Computed values

- antipolar orthorhombic ZrO₂ (space group Pbca) in which yttrium and silicon substitute for 6.25% and 3.12% of the cations, respectively, and 1.56% of the oxygen sites are left empty to compensate, relaxed lattice parameters and positions (zero stress), one Zr₂₉Y₂SiO₆₃ SQS, no configurational averaging: HSE06 on r2SCAN+rVV10 geometries (remark: not checked against measurements) energy relative to the polar Pca21 phase 4.2 meV per formula unit
- the gas-phase reaction AlEt2Cl → AlHEtCl + C2H4: ωB97M(2)//PBE0-D3(BJ) (remark: not checked against measurements) reaction enthalpy at 298 K 124.8 kJ/mol
- amorphous In-Ga oxide (In:Ga = 1:1), O atom (neighbours Ga at 1.86 Å (which has 3 O), In at 2.21 Å (6 O), In at 2.21 Å (6 O), In at 2.40 Å (6 O); 3.1 Å from the defect) at an O vacancy (charge +1; the missing O was bonded to 1 In and 2 Ga; nearest metals Ga at 1.7 Å, In at 1.9 Å, Ga at 2.5 Å, Ga at 3.3 Å and In at 3.4 Å): LAK on r2SCAN geometries (remark: not checked against measurements; a learned potential made the glass; this form is never the stable one in HSE06) isotropic ¹⁷O hyperfine coupling -26.8 MHz, principal ¹⁷O hyperfine value (smallest in size) -19.5 MHz, principal ¹⁷O hyperfine value (middle in size) -19.8 MHz, principal ¹⁷O hyperfine value (largest in size) -41.1 MHz
- •Si≡Si3 defect near the HfO₂/Si(001) interface, 0.7 Å into the Si from interface 2, the lower (001) face of Si against HfO2, total charge 0, reaction: Si• + H2 → Si-H + H: r²SCAN (remark: one path at one site in one model; the released atom ends up bonded, not free; the same calculation in HSE06 missed its lab check) forward barrier 0.88 eV, reverse barrier 0.94 eV, reaction energy (final less initial state) -0.06 eV